Simulation summary

MoO3 in Pmc21 was studied in r2SCAN+rVV10, where its shear modulus equals 46 GPa and its modulus of elasticity equals 121 GPa.
Within DFT-r2SCAN, Be3V2Si in P63/mmc is found to have a net magnetic moment μ of 0.00 μB/atom.
Within isotropic Eliashberg theory in r2SCAN, Nb13Ge3 in Fm-3 (spin-orbit: if heavy) is found to have a Tc (isotropic Migdal–Eliashberg) of 17.1 K.
The (21-1) surface of HgHf2Zr3Ta2O16 in P1 was studied in DFT-r2SCAN, where its surface energy σ equals 1.04 J m-2.
GaCuGeSiAs2P2 in P1 was studied in DFT-HSE06, where its calculated minimum direct band gap equals 1.31 eV and its density equals 4.56 g/cm^3.
Within DFT-PBEsol, WTaTiScC4 in R3m is found to have a density of 9.83 g/cm^3, an energy above the convex hull of competing phases of 38 meV per atom and a density of states at the Fermi level of 0.27 per eV per atom.
Within DFT-HSE06, FeOHF in R3m is found to have a calculated Eg of 3.46 eV.
Within DFT-r2SCAN, MgCa3O in Pm-3m is found to have a volume of 24.4 Å3/atom.